Computed values

DFT (r2SCAN) run on UCoSi (uranium cobalt silicide) (#62), spin-unpolarized finished: volumetric mass density = 11.97 g cm⁻³, atomization energy per atom = 5.37 eV/atom, total density of states (TDOS) at E_F = 1.335 per eV per atom
DFT (r2SCAN) run on KF (potassium fluoride) (#216) finished: volumetric mass density = 1.90 g cm⁻³, formation energy with respect to competing phases = 133 meV atom⁻¹, atomization energy per atom = 3.66 eV/atom [observed: KF (Fm-3m): cohesive energy 175.8 kcal/mol (experimental atomization energy per formula unit); KF (cubic, Fm-3m): density 2.48 g/cm³ (298 K)]
r²SCAN+rVV10 run on Rb3As2Br9 (P-3m1) finished: volumetric mass density = 4.14 g cm⁻³, formation energy with respect to competing phases = -39 meV atom⁻¹, atomization energy per atom = 2.75 eV/atom
DFT (r2SCAN) run on Mn₂Si₃ (manganese silicide) (#116) finished: volumetric mass density = 5.16 g cm⁻³, atomization energy per atom = 4.22 eV/atom, total density of states (TDOS) at E_F = 0.14 per eV per atom
r²SCAN+U run on Mn₂UO₆ (manganese uranium oxide) (#162) finished: volumetric mass density = 7.20 g cm⁻³, total density of states (TDOS) at E_F = 0.322 per eV per atom
DFT (PBE) run on TlI-type TlBr finished: volumetric mass density = 6.42 g cm⁻³, formation energy with respect to competing phases = 21 meV atom⁻¹, atomization energy per atom = 2.55 eV/atom [observed: TlBr (CsCl type, Pm-3m): cohesive energy 2.389 eV per atom; TlBr (Pm-3m): density 7.56 g/cm³ (300 K)]
DFT (PBE) run on Fe₃CoN (iron cobalt nitride) (#221) finished: volumetric mass density = 7.47 g cm⁻³, formation energy with respect to competing phases = 67 meV atom⁻¹, atomization energy per atom = 5.03 eV/atom, total density of states (TDOS) at E_F = 1.05 per eV per atom
r²SCAN+rVV10 run on K₂CuMnCl₆ (potassium copper manganese chloride) (#55) finished: volumetric mass density = 2.96 g cm⁻³, formation energy with respect to competing phases = 0 meV atom⁻¹, atomization energy per atom = 3.42 eV/atom, total density of states (TDOS) at E_F = 0.09 per eV per atom
DFT (r2SCAN) run on Ba₃FeO₅ (barium iron oxide) (#140) finished: volumetric mass density = 5.86 g cm⁻³, atomization energy per atom = 5.28 eV/atom
DFT (r2SCAN) run on MnPdC (R3m) finished: volumetric mass density = 8.36 g cm⁻³, formation energy with respect to competing phases = 618 meV atom⁻¹, atomization energy per atom = 4.73 eV/atom, total density of states (TDOS) at E_F = 0.35 per eV per atom
DFT (PBE) run on CsCu₃O₂ (cesium copper oxide) (#164) finished: volumetric mass density = 4.39 g cm⁻³, formation energy with respect to competing phases = -36 meV atom⁻¹, atomization energy per atom = 3.66 eV/atom
DFT (r2SCAN) run on BaEuNb2O6 (P4/mmm) finished: volumetric mass density = 7.06 g cm⁻³, formation energy with respect to competing phases = 19 meV atom⁻¹, atomization energy per atom = 6.49 eV/atom, total density of states (TDOS) at E_F = 0.27 per eV per atom
DFT (PBE) run on Mn₃Sb₄ (manganese antimonide) (#12) finished: volumetric mass density = 7.21 g cm⁻³, formation energy with respect to competing phases = 35 meV atom⁻¹, atomization energy per atom = 3.18 eV/atom, total density of states (TDOS) at E_F = 0.54 per eV per atom
DFT (r2SCAN) run on CsSH (#26) finished: volumetric mass density = 3.49 g cm⁻³, formation energy with respect to competing phases = -182 meV atom⁻¹, atomization energy per atom = 2.93 eV/atom
DFT (r2SCAN) run on intermetallic BaAgSn₃ (#107) finished: volumetric mass density = 6.88 g cm⁻³, formation energy with respect to competing phases = -18 meV atom⁻¹, atomization energy per atom = 3.38 eV/atom, total density of states (TDOS) at E_F = 0.24 per eV per atom
r²SCAN+rVV10 run on HfMo3Re3 (P-6m2) finished: volumetric mass density = 14.98 g cm⁻³, formation energy with respect to competing phases = 129 meV atom⁻¹, atomization energy per atom = 7.03 eV/atom, total density of states (TDOS) at E_F = 0.97 per eV per atom